| compound | case | functional | magnetic moment per atom [Bohr magnetons per atom] |
|---|---|---|---|
| Fe4Al3 | (001) surface slab, roughly 10 Å in thickness, a {100} face of the cubic parent, outermost aluminum substituted with silicon | DFT (LDA) | 1.14 |